First-principles data

compound & symmetry & case & functional & remark & principal component of A(¹⁷⁷Hf) with the smallest absolute value [MHz] & ¹⁷⁷Hf principal hyperfine coupling constant (middle by magnitude) [MHz] & ¹⁷⁷Hf principal hyperfine coupling constant (largest in magnitude) [MHz] \\
\hline
m-hafnium dioxide & - & defect pair of a F-for-O substitution and a C-for-O substitution, charge 0, spin 1/2, on the O site with 4 Hf at a mean 2.20 Å and the O site with 3 Hf at a mean 2.08 Å, about C1 symmetry, nucleus: Hf with 6 O at 2.06 to 2.25 Å and 1 C at 2.24 Å, 2.24 Å from the atom with the most spin & hybrid DFT (HSE06) & this charge is never the stable one; the isotropic part lacks core polarization & 53.1 & 53.6 & 75.8 \\
ordered Hf0.5Zr0.5O2 & Pc, no. 7 & defect pair of an O vacancy defect and a Hf vacancy defect, polar orthorhombic phase, Hf and Zr in alternate (001) planes, charge -1, spin 1/2, on the O site with 2 Hf and 1 Zr at a mean 2.11 Å, about C1 symmetry, nucleus: Hf with 7 O at 2.06 to 2.25 Å, 3.82 Å from the atom with the most spin & hybrid DFT (HSE06) & this charge is never the stable one; the isotropic part lacks core polarization & -2.91 & -6.55 & -6.77 \\
hafnon (hafnium orthosilicate) & - & Si vacancy defect, charge -3, spin 1/2, about Cs symmetry, nucleus: Hf with 8 O at 1.91 to 2.35 Å, 4.5 Å from the atom with the most spin & hybrid DFT (HSE06) & this charge is never the stable one; the isotropic part lacks core polarization & 3.83 & 3.91 & 5.38 \\